r2SCAN+rVV10 gives RbGaGe4Se10 [I-4] a bulk modulus B of 14 GPa.

DFT-r2SCAN gives Mg3Pt5B [P-62m] a bulk modulus B of 160 GPa.

DFT-r2SCAN gives LaO(NO3) [Pcca] a bulk modulus B of 55 GPa.

DFT-r2SCAN predicts that Ti4W5Re3Au3 [I4mm] has a bulk modulus B of 237 GPa.

DFT-r2SCAN predicts that NiMo6Te8 [P-1] has a bulk modulus B of 52 GPa.

DFT-r2SCAN gives Sc15Ga5Sn4 [Cmcm] a bulk modulus B of 76 GPa.

DFT-r2SCAN gives Ca2AuO2Cl [R-3m] a bulk modulus B of 66 GPa.

DFT-r2SCAN gives Sc10RuRhPd6CuHg [P4mm] a bulk modulus B of 119 GPa.

r2SCAN+rVV10 predicts that GeSb4Te4 [P-3m1] has a bulk modulus B of 37 GPa.

r2SCAN+U predicts that FeInV2O8 [C2/m] has a bulk modulus B of 94 GPa.

r2SCAN+rVV10 predicts that CuSn2As3 [I-4m2] has a bulk modulus B of 64 GPa.

DFT-r2SCAN predicts that Ta2C [P6_3/mmc] has a bulk modulus B of 257 GPa.

DFT-r2SCAN gives Ba2Ca2MgSi2N6 [C2/c] a bulk modulus B of 95 GPa.

DFT-r2SCAN predicts that Ru2PtGa3 [Cmmm] has a bulk modulus B of 218 GPa.

DFT-r2SCAN gives W3Mo [Fm-3m] a bulk modulus B of 309 GPa.

DFT-r2SCAN predicts that Co24Ni5 [I-43m] has a bulk modulus B of 211 GPa.

DFT-r2SCAN gives Co6GeB2 [Immm] a bulk modulus B of 225 GPa.

r2SCAN+rVV10 predicts that Ni2GeSe [Pmma] has a bulk modulus B of 131 GPa.

DFT-r2SCAN gives KLiMgTe2 [P2_1/c] a bulk modulus B of 23 GPa.

DFT-r2SCAN gives Sc2Zr3WN6 [C2/m] a bulk modulus B of 257 GPa.

DFT-r2SCAN predicts that Bi2GeO5 [Cmc21] has a bulk modulus B of 67 GPa.

DFT-r2SCAN gives Nb5Re3 [Im-3m] a bulk modulus B of 253 GPa.

DFT-r2SCAN gives Fe5Ge2B [I4/mcm] a bulk modulus B of 137 GPa.

DFT-r2SCAN gives RbBa7Sc4Nb4O24 [P-43m] a bulk modulus B of 156 GPa.

DFT-r2SCAN gives K3CuF6 [P21/c] a bulk modulus B of 43 GPa.

r2SCAN+rVV10 predicts that Pb2Sb3O9Br [P-3] has a bulk modulus B of 50 GPa.

DFT-r2SCAN predicts that Co5BeGa4 [P4/mmm] has a bulk modulus B of 173 GPa.

DFT-r2SCAN predicts that BeWN2 [Pnnm] has a bulk modulus B of 279 GPa.

DFT-r2SCAN gives Ta2W17Ir [P4/nmm] a bulk modulus B of 305 GPa.

DFT-r2SCAN predicts that HfTi2TaNbC4N [Imm2] has a bulk modulus B of 285 GPa.

DFT-r2SCAN gives Ti3Ru3AlBi [I-4m2] a bulk modulus B of 63 GPa.

DFT-r2SCAN predicts that Sc2TaC2 [P-3m1] has a bulk modulus B of 139 GPa.